{"formula": "S2ScTl", "sg": "P6_3/mmc", "case": "(10-10) in-plane biaxial strain of -1%", "xc": "PET-OMAD-S (machine-learned potential)", "strain energy [meV per atom]": 1.610, "direction-averaged in-plane stress σip (positive for tension) [GPa]": -1.162}
{"formula": "h-boron nitride", "sg": "P6_3/mmc", "case": "uniaxial strain ∥ [11-20]: +1.6%", "xc": "LDA", "strain energy [meV per atom]": 5.763, "longitudinal stress in uniaxial tension (+) or compression (−) [GPa]": 13.41}
{"formula": "orthorhombic nickel monogermanide", "sg": "Pnma", "case": "(010) in-plane biaxial strain of -1%", "xc": "PBE", "remark": "doubtful", "strain energy [meV per atom]": 1.433}
{"formula": "Mo2N3W", "sg": "C2/m", "case": "[001]–[010] shear strain: +6.75%", "xc": "MACE-MPA-0 (machine-learned potential)", "strain energy [meV per atom]": 28.36, "τ_shear [GPa]": 13.41}
{"formula": "C2K2Pd", "sg": "P-3m1", "case": "(10-10) in-plane biaxial strain of -2.25%", "xc": "PET-OMAD-S (machine-learned potential)", "strain energy [meV per atom]": 13.17, "direction-averaged in-plane stress σip (positive for tension) [GPa]": -3.851}
{"formula": "ordered Ga1.5Al0.5O3", "sg": "Cm", "case": "uniaxial strain ∥ [010]: -1%", "xc": "PBEsol", "strain energy [meV per atom]": 1.014, "longitudinal stress in uniaxial tension (+) or compression (−) [GPa]": -2.945}
{"formula": "Fe3MnPtNi", "sg": "P4mm", "case": "-0.75% biaxial strain in the (001) plane", "xc": "PET-OMat-S (machine-learned potential)", "strain energy [meV per atom]": 1.183, "direction-averaged in-plane stress σip (positive for tension) [GPa]": -2.182}
{"formula": "Co3IrSi4", "sg": "R3", "case": "[0001]–[1-100] shear strain: +1.5%", "xc": "GFN1-xTB (tight binding)", "strain energy [meV per atom]": 0.585, "τ_shear [GPa]": 1.019}